Computed values

ωB97M-V/SMD//B3LYP-D4 with no outer waters run on monoanion [PtCl₃(H₂O)]⁻ in water solution, square planar, singlet finished: IAO partial charge of Pt = 0.62 e, mean IAO partial charge on the Cl ligands = -0.60 e, IAO charge on the water ligand = 0.18 e, charge of the most positive hydrogen atom in the intrinsic atomic orbital basis = 0.440 e
hybrid DFT (HSE06) run on oxygen interstitial defect in amorphous In-Ga-Zn oxide of metal composition In:Ga:Zn = 1:3:2, at a site where it rests at charge 0 as a peroxide ion, with O bonded to Ga at 1.87 Å, Zn at 2.03 Å, and O bonded to Zn at 2.13 Å, In at 2.20 Å (remark: a learned potential made the glass; not checked against measurements, and a related check on crystals missed; one site in one model; includes a lasting rearrangement of the glass) finished: (2−/0) defect level above the top of the valence band = 1.76 eV